{"formula": "Fe2Co3Ge(10-10) surface", "sg": "P-3m1", "case": "slab thickness = 10.3 Å", "xc": "r2SCAN+rVV10", "magnetic moment [Bohr magnetons per atom]": 1.82}
{"formula": "CrPd3Cu3", "case": "slab cut parallel to the (0001) plane, about 11 Å thick, orientation given in the ordered crystal's axes, with vanadium in place of the outermost chromium", "xc": "DFT (PBEsol)", "magnetic moment [Bohr magnetons per atom]": 0.42}
{"formula": "CeAl2Ge2(11-20) surface", "sg": "P-3m1", "case": "slab thickness = 8.5 Å", "xc": "MS-PBEl", "remark": "doubtful", "magnetic moment [Bohr magnetons per atom]": 0.30}
{"formula": "Mn2Pd6Ag", "sg": "C2/m", "case": "(100) surface, 8.2 Å film", "xc": "WC", "remark": "not the ground state", "magnetic moment [Bohr magnetons per atom]": 1.06}